perovskite CaMnO<sub>3</sub> (Pnma) (T = 600 K) was studied in r2SCAN+U, where its cubic-to-harmonic force ratio in percent at classical thermal displacements equals 20, its four-phonon percentage of the total scattering rate of heat-carrying phonons equals 12 and its wave-like tunneling share of κ<sub>L</sub> in percent equals 21. Within r2SCAN+rVV10, Mo<sub>2</sub>SeS<sub>3</sub> (P3m1) (T = 300 K) is found to have a cubic-to-harmonic force ratio in percent at classical thermal displacements of 12, a four-phonon percentage of the total scattering rate of heat-carrying phonons of 2 and a wave-like tunneling share of κ<sub>L</sub> in percent of 0.00. Within DFT-r2SCAN, ScNbPd<sub>2</sub>Sn<sub>2</sub> (Pmn2<sub>1</sub>) (T = 300 K) is found to have a cubic-to-harmonic force ratio in percent at classical thermal displacements of 15, a four-phonon percentage of the total scattering rate of heat-carrying phonons of 3 and a wave-like tunneling share of κ<sub>L</sub> in percent of 1. Within DFT-r2SCAN, InAlWO₆ (P3̄1c) (T = 600 K) is found to have a cubic-to-harmonic force ratio in percent at classical thermal displacements of 19, a four-phonon percentage of the total scattering rate of heat-carrying phonons of 7 and a wave-like tunneling share of κ<sub>L</sub> in percent of 15.